DFT results

In1 Pd1 Pt1 Zr1 in F-43m, no. 216 by HSE12+SOC -> calculated electronic band gap 0.00 eV
Sc4RuCo in I422 by r2SCAN+rVV10 -> volume per atom 19.0 Å³/atom
Mo2 Ta3 W1 (101) in P4/mmm, no. 123, film 6.1 angstroms in thickness by DFT-HSE06 (remark: doubtful: it includes the strain energy of another functional's geometry) -> γ_surf 3.44 J/m2
Cd4 Hg1 S3 Te3 Zn1 in Cm, no. 8 by DFT-HSE06 -> energy relative to the composition-weighted average of Cd4Hg2S3Te3 and Cd4Zn2S3Te3 in their Cm forms -4.550 meV atom⁻¹
W2SeTe3 in Cm, sheet, 2 layers by DFT-HSE06 -> calculated minimum direct band gap 1.316 eV
Ac1 F6 Ga1 in R-3m, no. 166, point defect Vac_{F}^{×}, 24-atom simulation cell by DFT-PBEsol -> net μ_spin per cell 1 μ_B, largest local spin magnetic moment μ_spin 0.174 μ_B
Cr2 N1 Rh1 in R3m, no. 160 by SCAN+rVV10 (remark: doubtful: it includes the strain energy of another functional's geometry) -> formation energy per atom -0.20 eV per atom
Hf2 N3 Zr2 (001) in C2/m, no. 12, film 10.8 angstroms in thickness by DFT-PBEsol -> γ_surf 2.19 J/m2
Ba1 Cl4 Zn1 (001) in Pbcn, no. 60, film 6.8 angstroms in thickness by DFT-HSE06 -> conduction band minimum below the vacuum level 2.57 eV
WMo2S3Te3 in Cm by PET-OMat-S+D3(BJ) (machine-learned potential) -> lowest zone-center optical phonon frequency (negative if imaginary) 89.95 cm-1
Ga5AlPAs5 in Cm, neutral As vacancy (site 4 of 5), 36-atom cell, from the pure elements by DFT-r2SCAN -> formation enthalpy 3.84 eV
Al2 Cu8 Ga1 (100) in P-1, no. 2, film 7.1 angstroms in thickness by DFT-r2SCAN (remark: doubtful) -> DOS within ~0.2 eV of E_F 0.374 states/eV per atom
Cd5 Hg7 S12 in Pm, no. 6 by DFT-PBEsol -> density 6.448 g cm⁻³, average nearest-neighbour interatomic distance 2.534 angstrom, unit-cell parameter a 7.176 angstrom, b-axis lattice constant 4.154 angstrom, cell parameter along the c axis 20.45 angstrom, conventional unit cell angle β 96.69 deg
La1 P1 Te1 (010) in Pnma, no. 62, film 6.0 angstroms in thickness by DFT-HSE06 -> WF 4.24 eV
Au4Ag in C2/m, In substituting for Au, 1 in 24 by BEEF-vdW (remark: doubtful: it includes the strain energy of another functional's geometry) -> substitution energy E_sub -0.31 eV
In2 Ir1 Rh1 in Fm-3m, no. 225 by PET-MAD-S 1.6 (machine-learned potential) -> Hill shear modulus 44.39 GPa, Young's modulus E in the Hill approximation 121.6 GPa, C11 179.4 GPa, C12 144.4 GPa, C44 81.26 GPa, ν_VRH 0.370
Rh6CoCuGa8 in I4/mmm by DFT-r2SCAN -> DOS within ~0.4 eV of E_F 0.355 states/eV per atom, spin polarization near the Fermi level -4.49 %, largest local spin magnetic moment μ_spin 1.189 μ_B, energy relative to the composition-weighted average of Rh3CoGa4 and Rh3CuGa4 in their P4/mmm forms 10.11 meV atom⁻¹
TaRuNiSi3 in Cm by DFT-r2SCAN -> DOS within ~0.4 eV of E_F 0.358 states/eV per atom
Eu2 H6 Ru1 (110) in Fm-3m, no. 225, film 5.2 angstroms in thickness by DFT-HSE06 -> calculated electronic band gap 1.75 eV
In1 Ir2 Mg1 in Fm-3m, no. 225 by DFT-PBEsol -> formation energy per atom -0.21 eV per atom
C1 Mo1 W1 (100) in Pca2_1, no. 29, film 12.1 angstroms in thickness by BLYP -> DOS within ~0.2 eV of E_F 0.601 states/eV per atom
Sr2Pd4Ge3Si in P-4m2 by SOGGA -> DOS within ~0.4 eV of E_F 0.507 states/eV per atom
Al1 As2 B3 P2 in P3m1, no. 156, point defect Se_{P} (site 1 of 2), 1-in-8 replacement by DFT-HSE06 (remark: doubtful: it includes the strain energy of another functional's geometry) -> substitution energy E_sub 1.92 eV
Al1 As4 Ga1 In2 in P-4m2, no. 115, point defect P_{As} (next to 2 Ga and 2 In), 1-in-16 replacement by DFT-HSE06 -> calculated widest gap in the density of states around E_F 1.096 eV, calculated energy of the lowest unoccupied state relative to the highest occupied state 1.096 eV